{"formula": "Ta(CH3O)3(NH2)* → Ta(CH3O)2(NH2)* + CH3O* on TaN(10-11) (ε phase, N-term.)", "xc": "harmonic transition-state theory on optB88-vdW//rev-vdW-DF2", "remark": "the same calculation in rev-vdW-DF2 missed its lab check on barriers", "200 °C forward rate constant, log10(k/s⁻¹)": 5.6, "300 °C forward rate constant, log10(k/s⁻¹)": 7.0, "400 °C forward rate constant, log10(k/s⁻¹)": 8.0, "log10 of the site-normalized backward rate constant in s⁻¹ at unit coverages, 300 °C": 5.0}
{"formula": "loss of one I atom from adsorbed CH3CH2I to the Rh(111) surface, leaving C2H5* and I*, at a CH2CHCH2 precoverage of 3.0 per nm²", "case": "periodic surface cell of 1.01 square nanometres", "xc": "harmonic transition-state theory on RPBE//rev-vdW-DF2", "remark": "the reactant is unbound in this method, so this means little", "200 °C forward rate constant, log10(k/s⁻¹)": 3.5, "300 °C forward rate constant, log10(k/s⁻¹)": 5.0, "400 °C forward rate constant, log10(k/s⁻¹)": 6.0}
{"formula": "cyclo[CH(SiH3)CHCHCHCH](ads) → Cp(ads) + SiH3(ads) on NiSi(010) with Ni/Si termination (b < a < c setting)", "xc": "harmonic transition-state theory on optB88-vdW//rev-vdW-DF2", "remark": "the same calculation in rev-vdW-DF2 missed its lab check on barriers", "200 °C forward rate constant, log10(k/s⁻¹)": 0.3, "300 °C forward rate constant, log10(k/s⁻¹)": 2.7, "400 °C forward rate constant, log10(k/s⁻¹)": 4.3, "log10 of the reactive sticking probability at 300 °C": 0.0}
{"formula": "NH2N* → NHN* + H* on Ir(100)", "xc": "harmonic transition-state theory on r2SCAN+rVV10//rev-vdW-DF2", "remark": "the same calculation in rev-vdW-DF2 missed its lab check on barriers", "200 °C forward rate constant, log10(k/s⁻¹)": 5.0, "300 °C forward rate constant, log10(k/s⁻¹)": 6.3, "400 °C forward rate constant, log10(k/s⁻¹)": 7.2, "log10 of the site-normalized backward rate constant in s⁻¹ at unit coverages, 300 °C": -0.4}